Computed values

| compound | space group | case | theory | remark | effective formation energy at low temperature (stoichiometric crystal) [eV] |
|---|---|---|---|---|---|
| Al6 Re1 | #63 | Al_Re | r2SCAN + dilute-defect thermodynamics | not checked against measurements | 1.27 |
| Al2 Y1 | #227 | Y_i, forcing a single Al atom off its regular site | PBEsol + dilute-defect thermodynamics | not checked against measurements | 4.83 |